With AM05, we obtain for monoclinic NiV2S4 in C2/m a density of states within about 0.2 eV of the Fermi level of 0.724 states/eV per atom.
Calculations on Mo_Nb (q = 0) in rhombohedral NbMo6 in R-3 (35 atoms per supercell) with DFT (PBEsol) yield a density of states within about 0.4 eV of the Fermi level of 0.576 states/eV per atom.
Calculations on a neutral Sc-on-Zr antisite in ScZrSnC in P-6m2 (32-atom cell) with DFT (r2SCAN) yield a density of states within about 0.4 eV of the Fermi level of 0.351 states/eV per atom.
Calculations on a substitutional bismuth impurity at the iridium site in NiAs-type IrSn (16.7% Bi) with hybrid DFT (HSE06) yield a density of states within about 0.4 eV of the Fermi level of 0.368 states/eV per atom.